Crystal	Symmetry	Case	Theory	Remark	Result
ScAgSn	No. 186	In_Sn, 1 of 12 replaced	BEEF-vdW	doubtful: it includes the strain energy of another functional's geometry	substitution energy E_sub 0.51 eV
(10-10) BaTiV2O8 surface	No. 164	14.3 Å slab	DFT-HSE06	-	γ_surf 1.18 J/m^2
L12 AgCu3	No. 221	Ag_Cu^×, 32-atom simulation cell, Ag-rich chemical potentials	WC	doubtful: it includes the strain energy of another functional's geometry	defect formation enthalpy ΔHf 0.28 eV
TiCrP	No. 189	-	DFT-r2SCAN	-	formation enthalpy -0.94 eV per atom
Co3Pd	-	(0001)-oriented film, ~8 Å thick, outermost Pd replaced by Cu	DFT-HSE06	-	net magnetic moment μ 1.53 Bohr magnetons per atom
NbCr4Ga	No. 216	-	DFT-r2SCAN	-	N(E) within ~0.4 eV of EF 0.575 states/eV per atom
SnZrCl6	No. 148	V_Sn^×, 32-site supercell	GW (G0W0 from PBEsol)	-	theoretical occupied-unoccupied gap 2.120 eV
Ni13Al3	No. 38	Si_Al (next to 2 Al and 10 Ni), 1 of 6 replaced	DFT-PBEsol	-	lattice constant a 5.052 angstrom; unit cell dimension b 7.987 angstrom; length of lattice vector c 8.544 angstrom; average distance from the impurity site to the 12 nearest atoms 2.478 angstrom; per-atom volume change ΔV/V0 -0.591 %
(11-20) BaSrNCl surface	No. 160	11.8 Å slab	optB88-vdW	-	theoretical bandgap energy 0.90 eV
(100) RbSr2BiO5 surface	No. 71	4.2 Å slab	DFT-HSE06	-	theoretical bandgap energy 3.02 eV
ordered In0.375Ga0.625P0.25As0.75	No. 1	As_P^× (site 1 of 2), 32-atom supercell, referenced to the pure elements	PET-MAD-S 1.6 (machine-learned potential)	-	defect formation enthalpy ΔHf 0.09 eV
Ta4VC5	No. 139	N_C (next to 6 Ta), 1 of 25 replaced	DFT-HSE06	doubtful: it includes the strain energy of another functional's geometry	substitution energy E_sub -0.88 eV
Cs2NaTiCl6	-	(110)-oriented film, ~11 Å thick, outermost Cl replaced by Br	DFT-HSE06	-	electron affinity 3.97 eV
(11-20) SrTa2O6 surface	No. 162	10.6 Å slab	DFT (LDA)	-	electron affinity 3.72 eV
CsK3NiO4	No. 8	-	PET-OMat-S (machine-learned potential)	-	G_VRH 8.41 GPa; E_Hill 21.99 GPa; maximum phonon frequency at Γ (simulation cell) 571.3 cm-1; ΔE_mix vs. C2/m Cs4NiO4 and C2/m K4NiO4 10.83 meV/atom; VRH Poisson's ratio 0.307; vL (polycrystal) 3.023 km/s
BiSF	-	O_S in a sheet, x_O = 14.3%	DFT-PBEsol	doubtful	IP 7.00 eV
Nb7Ru	No. 139	V_Ru^×, 32-site supercell	DFT-r2SCAN	-	avg. 1NN radial relaxation around the defect (+ outward, − inward) -0.003 angstrom; maximum atomic displacement in the host lattice 0.039 angstrom
α-Mg2C3	-	Re_Mg, 1 of 16 replaced	AM05	doubtful	M_tot per cell 0.479 μB; largest single-site spin moment (m_max) 0.228 μB
CoPt4Ni3Si8	No. 6	Au_Pt (site 1 of 4), 1 of 8 replaced	r2SCAN-L	doubtful: it includes the strain energy of another functional's geometry	substitution energy E_sub 1.90 eV
(110) Ti5Mn4Cu surface	No. 123	8.4 Å slab	DFT-r2SCAN	doubtful	N(E) within ~0.2 eV of EF 0.837 states/eV per atom; spin polarization near EF -42.96 %; largest single-site spin moment (m_max) 3.414 μB
Nb2MoRu4Ag	No. 123	Mo_Nb^× (8-fold site), 32-site supercell	DFT-r2SCAN	-	avg. 1NN radial relaxation around the defect (+ outward, − inward) 0.051 angstrom; maximum atomic displacement in the host lattice 0.132 angstrom
RbCrSe2	No. 160	-	DFT (LDA)	-	net magnetic moment μ 0.75 Bohr magnetons per atom
La6GaSb2	-	(10-10)-oriented film, about 15 Å thick, orientation given in the ordered crystal's axes, with yttrium in place of the outermost lanthanum	DFT-HSE06	-	electron work function 3.01 eV
(010) MnP-type NiGe surface	-	6.9 Å slab	DFT-r2SCAN	-	electron work function 4.64 eV